DFT results

crystal & system & functional & remark & harmonic O–H bond-stretching wavenumber [1/cm] & oxygen–hydrogen bond length [Å] & q$_{Bader}$(H) [e] \\
\hline
interstitial hydrogen in amorphous indium gallium oxide (In:Ga = 1:1) & H in a hydroxyl, charge state q = +1, hydroxyl O attached to Ga at 1.85 Å and to In at 2.14 Å, next O 1.77 Å from this H & r2SCAN & a learned potential made the glass; this method's wavenumbers just missed their lab check & 3277 & 0.989 & 0.63 \\
interstitial H in amorphous In-Zn oxide (In:Zn = 1:3) & charge +1, as a hydroxyl whose O is bonded to Zn at 2.07 Å, In at 2.22 Å, In at 2.35 Å, with the next O 2.13 Å from H & r2SCAN & a learned potential made the glass; this method's wavenumbers just missed their lab check & 3597 & 0.974 & 0.57 \\
H interstitial defect in a low-density amorphous InGaZnO$_4$ network (5.53 g cm⁻³) & q = +1, O–H group with O–In = 2.19, 2.20 Å and H···O = 2.54 Å to the next O & r2SCAN & a learned potential made the glass; this method's wavenumbers just missed their lab check & 3772 & 0.965 & 0.58 \\
hydrogen interstitial defect in amorphous In-Ga-Sn oxide of metal composition In:Ga:Sn = 4:1:1 & charge state q = +1, hydroxyl with r(O–In) = 2.21, 2.29, 2.34 Å and r(H···O) = 2.1 Å to the next O & r2SCAN & a learned potential made the glass; this method's wavenumbers just missed their lab check & 3516 & 0.979 & 0.60 \\
hydrogen interstitial defect in amorphous In-Sn-Zn oxide of metal composition In:Sn:Zn = 3:1:2 & charge state +1, H forms a hydroxyl on an O with one Sn (2.10 Å) and two In neighbours (2.26, 2.60 Å), nearest other O 2.22 Å from H & r2SCAN & a learned potential made the glass; this method's wavenumbers just missed their lab check & 3581 & 0.976 & 0.60 \\
hydrogen interstitial defect in amorphous In-Ga-Zn oxide of metal composition In:Ga:Zn = 3:1:1 & charge state +1, H forms a hydroxyl on an O with one Ga (2.16 Å) and two In neighbours (2.22, 2.36 Å), nearest other O 2.17 Å from H & r2SCAN & a learned potential made the glass; this method's wavenumbers just missed their lab check & 3682 & 0.970 & 0.57 \\
interstitial hydrogen in amorphous indium zinc oxide (In:Zn = 5:1) & charge state q = +1, hydroxyl with r(O–In) = 2.18, 2.19, 2.32 Å and r(H···O) = 1.77 Å to the next O & r2SCAN & a learned potential made the glass; this method's wavenumbers just missed their lab check & 3387 & 0.983 & 0.59 \\
interstitial hydrogen in amorphous indium gallium oxide (In:Ga = 1:5) & H in a hydroxyl, charge state q = -1, hydroxyl O attached to Ga at 2.02 Å and to In at 2.11 Å, next O 1.77 Å from this H & r2SCAN & a learned potential made the glass; this method's wavenumbers just missed their lab check & 3450 & 0.979 & 0.61 \\
hydrogen interstitial defect in amorphous In-Ga-Zn oxide of metal composition In:Ga:Zn = 2:3:1 & charge state -1, H forms a hydroxyl on an O with one Zn (1.94 Å) and two In neighbours (2.05, 2.52 Å), nearest other O 1.68 Å from H & r2SCAN & a learned potential made the glass; this method's wavenumbers just missed their lab check & 2922 & 1.004 & 0.63 \\
hydrogen interstitial in a-In$_2$O$_3$ & charge state q = -1, hydroxyl with r(O–In) = 2.16, 2.43, 2.44 Å and r(H···O) = 2.04 Å to the next O & r2SCAN & a learned potential made the glass; this method's wavenumbers just missed their lab check & 3483 & 0.978 & 0.59 \\
interstitial hydrogen in amorphous gallium zinc oxide (Ga:Zn = 1:1) & +1 charge state, OH with O bonded to Zn×2 (1.91/1.99 Å) and Ga (2.35 Å), d(H···O) = 1.69 Å to the next O & r2SCAN & a learned potential made the glass; this method's wavenumbers just missed their lab check & 3163 & 0.993 & 0.61 \\
interstitial hydrogen in amorphous indium zinc oxide (In:Zn = 1:2) & charge state -1, H forms a hydroxyl on an O with one Zn (2.09 Å) and two In neighbours (2.15, 2.16 Å), nearest other O 1.67 Å from H & r2SCAN & a learned potential made the glass; this method's wavenumbers just missed their lab check & 3058 & 0.995 & 0.62 \\
interstitial H in amorphous In-Ga-Zn oxide (In:Ga:Zn = 5:1:3) & charge -1, as a hydroxyl whose O is bonded to Zn at 2.04 Å, In at 2.17 Å, In at 2.25 Å, with the next O 1.66 Å from H & r2SCAN & a learned potential made the glass; this method's wavenumbers just missed their lab check & 2898 & 1.006 & 0.63 \\
interstitial H in amorphous In-Ga-Zn oxide (In:Ga:Zn = 1:4:1) & charge -1, as a hydroxyl whose O is bonded to Ga at 1.93 Å, Zn at 1.99 Å, In at 2.45 Å, with the next O 1.68 Å from H & r2SCAN & a learned potential made the glass; this method's wavenumbers just missed their lab check & 3057 & 0.999 & 0.62 \\
hydrogen interstitial defect in amorphous In-Ga-Zn oxide of metal composition In:Ga:Zn = 1:1:2 & H in a hydroxyl, charge state q = +1, hydroxyl O attached to Ga at 1.85 Å and to In at 2.16 Å, next O 1.8 Å from this H & r2SCAN & a learned potential made the glass; this method's wavenumbers just missed their lab check & 3212 & 0.991 & 0.64 \\
interstitial hydrogen in amorphous gallium zinc oxide (Ga:Zn = 5:1) & q = +1, O–H group with O–Ga = 1.89, 1.89 Å and H···O = 2.28 Å to the next O & r2SCAN & a learned potential made the glass; this method's wavenumbers just missed their lab check & 3629 & 0.973 & 0.63 \\
hydrogen interstitial defect in amorphous In-Ga-Zn oxide of metal composition In:Ga:Zn = 3:1:2 & H in a hydroxyl, charge state q = +1, hydroxyl O attached to Ga at 1.86 Å and to In at 2.11 Å, next O 1.53 Å from this H & r2SCAN & a learned potential made the glass; this method's wavenumbers just missed their lab check & 2714 & 1.015 & 0.63 \\